First-principles data

1. CoPt3Ni4Si8 (space group Pm): PBEsol ΔH_f -0.65 eV per atom
2. FeHI (space group #194): PBE (remark: not the ground state) ΔH_f 0.28 eV per atom
3. TaNbWC3 (space group Imm2): PET-OMat-S (machine-learned potential) ΔH_f -0.31 eV per atom
4. AuCo3Sn4 (space group C2/m): PBE ΔH_f 0.09 eV per atom
5. RuCo2PtSi4 (space group R-3m): PBE ΔH_f -0.35 eV per atom
6. Na4PtPdF12 (space group R-3m): SCAN (remark: doubtful: it includes the strain energy of another functional's geometry) ΔH_f -2.20 eV per atom
7. LiSnBi (space group #216): optB88-vdW ΔH_f -0.11 eV per atom
8. LuPdGe (space group #186): PW91 ΔH_f -0.88 eV per atom
9. Zr2SiC3 (space group Cm): PET-OMat-S (machine-learned potential) ΔH_f 0.21 eV per atom
10. Mg4ZrTiO8 (space group C2/m): PBEsol ΔH_f -3.01 eV per atom
11. AlInO3 (space group R3c): PBE (remark: doubtful: it includes the strain energy of another functional's geometry) ΔH_f -2.14 eV per atom
12. Hf2SnO6 (space group P-3m1): PBE (remark: doubtful: it includes the strain energy of another functional's geometry) ΔH_f -2.79 eV per atom
13. KAlHf₂O₆ (space group #123): PBEsol ΔH_f -2.55 eV per atom
14. ordered Sc₀.₇₅Ga₀.₂₅N (space group #15): PBEsol ΔH_f -1.55 eV per atom
15. Be12Mn (space group I4/mmm): PBEsol ΔH_f -0.05 eV per atom
16. Pb₃TeO₆ (space group #63): rVV10 ΔH_f -1.10 eV per atom